First-principles data

Compound & System & Theory & Remark & IR intensity per cell summed over both in-plane directions [km/mol] \\
\hline
Q³ α-cristobalite SiO2(101) surface (4.9 SiOH nm⁻²) & band of the O-H stretch of weakly hydrogen-bonded OH bonded to Si (the lower in wavenumber of 2 such; one mode per cell) at the reacting site before the step O-H* + InMe3 → O-InMe2* + CH4, cell area 1.6 nm² & PBEsol & not checked against measurements; rough, from few k-points & 540 \\